CaAg5Al7 (Imm2), (101) surface / the study of adsorption in HSE06 (starting from r²SCAN's structures) (remark: on one of two sides that nearly tie) / E_ads(COOH) − E_ads(HCOO) (HSE06): 1.293 eV / HCOO adsorption energy (HSE06): -2.59 eV